DFT results

cubic TiSi(110) in Fm-3m, 7.2 Å film by DFT (PBEsol) => density of states within about 0.2 eV of the Fermi level 0.950 states/eV per atom
orthorhombic TiNbGe2(010) in Cmmm, 4.7 Å film by DFT (PBEsol) => surface energy 1.2 J/m2
monoclinic Tl2SrPbI6 in C2/m by DFT (r2SCAN) (remark: doubtful) => hole mass (harmonic mean over directions) 1.404 m_e
Cd2Zn3S4Se in Cm, neutral Cd vacancy (site 2 of 2), 30-atom cell, from the pure elements by PBE+D2 (remark: doubtful: it includes the strain energy of another functional's geometry) => formation energy 3.7 eV
tetragonal Ti2ZrCN2 in I4mm, point defect V_{Ti}× (next to 4 C and 2 N), 30-atom cell, from the pure elements by DFT (PBEsol) => formation energy 6.1 eV
moganite (SiO2) in C2/c, (001)-oriented surface, 3.4 Å film by PBE0@PBE => calculated band gap 7.5 eV; vs lab value: bulk SiO2 (amorphous, fused silica): band gap 9.0 eV (298 K)
Lu2S3 in R-3c by MACE-MPA-0 (machine-learned potential) => volume 24 Å³/atom
LiGaS2 in Pmn21, (100) surface, 17.1 Å film by HSE06@PBE => calculated band gap 3.2 eV; vs lab value: bulk LiGaS2 (Pna21): band gap 4.15 eV